Calculated properties

At the r2SCAN level, NiSc4Ge3 in Pmm2 shows an average atomic basin volume of scandium from Bader analysis of 11.9 Å3, an average atomic basin volume of nickel from Bader analysis of 23.2 Å3 and an average atomic basin volume of germanium from Bader analysis of 25.9 Å3.
According to r2SCAN+rVV10, C15H21BrO in P2_1 has an electron occupation of the 4p subshell per bromine atom of 5.1 and an occupied Br 4p band center relative to the valence band maximum of -1.76 eV.
At the r2SCAN+rVV10 level, C10H8ClN3O2Zn in P-1 shows a second-order elastic constant C24 of 3.9 GPa, a second-order elastic constant C25 of -2.6 GPa, a second-order elastic constant C26 of -3.7 GPa, a second-order elastic constant C34 of -0.6 GPa, a second-order elastic constant C35 of -0.3 GPa and a second-order elastic constant C36 of -3.9 GPa.
According to r2SCAN+rVV10, InLiKBr3 in P2_1/m has a principal EFG component Vzz at the K site of 0.72 ×10²¹ V/m², an EFG asymmetry parameter η at the K site of 0.60, a K quadrupolar coupling magnitude of 1.05 MHz, a highest ν_NQR(K) of 0.558 MHz, a principal EFG component Vzz at the Li site of 0.048 ×10²¹ V/m² and an EFG asymmetry parameter η at the Li site of 0.71.
At the r2SCAN level, L21 InAu2Ho shows a density of states at the Fermi energy of 0.38 per eV per atom.
According to r2SCAN+rVV10, CaInBi in Cmcm has a volume-normalized absorption cross section of a small nanosphere in water (400–700 nm) of 8.0 μm²/μm³ and a volume-normalized absorption cross section of a small nanosphere in water (700–1350 nm) of 2.0 μm²/μm³.
According to r2SCAN, LaNiCuP2 in I-4m2 has a ħω_p of 4.21 eV, a Fermi-surface rms average of vF of 4.78 ×10⁵ m/s, a λ × ρ0 of 14.0 ×10⁻¹⁶ Ω m², a lowest free-carrier plasma energy of 3.96 eV, a largest intraband plasma frequency of 4.33 eV and a resistivity scaling figure of merit ρλ for the best axis of 13.3 ×10⁻¹⁶ Ω m².
According to r2SCAN, RhAg3F6 in P2_1/c has a formation energy of -1.46 eV/atom.